First-principles data

## Cs2K4I5Br [Amm2]
DFT-LDA results
remark: doubtful: it includes the strain energy of another functional's geometry
energy of mixing ΔE_mix (reference states: CsK2Br3 and CsK2I3, both in space group I4/mmm): 11.30 meV atom⁻¹